Calculated properties

| Compound | Space group | System | Theory | Remark | Result |
|---|---|---|---|---|---|
| beta-Si3N4 | P63/m | N on Si's site, charge +2, spin 1/2, about Cs symmetry, nucleus: N with 2 Si at 1.72 Å, with the most spin | PBEsol on HSE06 geometries | - | ¹⁴N isotropic hyperfine coupling constant 16.9 MHz; dipolar hyperfine coupling T of ¹⁴N (A∥ = A_iso + 2T) 31.4 MHz; ¹⁴N nuclear quadrupole coupling constant 4.30 MHz; spin-up minus spin-down electron count in the atom's Voronoi cell 0.665 electrons |
| GaN | - | native N interstitial, charge +2, spin 1/2, about C1 symmetry, nucleus: N with 1 N at 1.18 Å and 2 Ga at 2.12 to 2.17 Å, part of the defect and with the most spin | DD-PBE0 on HSE06 geometries | - | ¹⁴N isotropic hyperfine coupling constant 15.5 MHz; dipolar hyperfine coupling T of ¹⁴N (A∥ = A_iso + 2T) 30.9 MHz; ¹⁴N nuclear quadrupole coupling constant 4.61 MHz; spin-up minus spin-down electron count in the atom's Voronoi cell 0.552 electrons |
| AlN | - | As-for-N substitution, charge +2, spin 1, about Cs symmetry, nucleus: N with 4 Al at 1.85 to 1.90 Å, 3.02 Å from the atom with the most spin | HSE06 hybrid DFT | - | ¹⁴N isotropic hyperfine coupling constant 3.62 MHz; dipolar hyperfine coupling T of ¹⁴N (A∥ = A_iso + 2T) 2.00 MHz; ¹⁴N nuclear quadrupole coupling constant 0.26 MHz; asymmetry of the EFG tensor 0.66; spin-up minus spin-down electron count in the atom's Voronoi cell 0.072 electrons; atomic s spin population ρs (PAW sphere) 0.003 electrons |
| h-BN | P63/mmc | vacancy of B, at the measured lattice, charge -1, spin 1, about D3h symmetry, nucleus: N with 2 B at 1.40 Å, with the most spin, mean of 3 alike | HSE06 hybrid DFT | - | ¹⁴N isotropic hyperfine coupling constant 55.6 MHz; dipolar hyperfine coupling T of ¹⁴N (A∥ = A_iso + 2T) 14.7 MHz; ¹⁴N nuclear quadrupole coupling constant 2.10 MHz; asymmetry of the EFG tensor 0.01; spin-up minus spin-down electron count in the atom's Voronoi cell 0.592 electrons; atomic s spin population ρs (PAW sphere) 0.045 electrons |
| Si2N2O | Cmc21 | O antisite on the N site, charge 0, spin 1/2, about C1 symmetry, nucleus: N with 3 Si at 1.71 to 1.75 Å, 1.75 Å from the atom with the most spin, mean of 2 alike | r²SCAN on HSE06 geometries | this charge is never the stable one; in a test radical the isotropic part was over 25% off the all-electron value | ¹⁴N isotropic hyperfine coupling constant 25.5 MHz; dipolar hyperfine coupling T of ¹⁴N (A∥ = A_iso + 2T) 3.02 MHz |
| diamond (C) | - | substitutional N adjacent to interstitial H, charge +1, spin 1/2, about C3v symmetry, nucleus: N with 1 H at 1.07 Å and 3 C at 1.49 Å, part of the defect, 2.27 Å from the atom with the most spin | DD-PBE0 on HSE06 geometries | - | ¹⁴N isotropic hyperfine coupling constant 54.3 MHz; dipolar hyperfine coupling T of ¹⁴N (A∥ = A_iso + 2T) 15.6 MHz; ¹⁴N nuclear quadrupole coupling constant -2.65 MHz; spin-up minus spin-down electron count in the atom's Voronoi cell 0.223 electrons |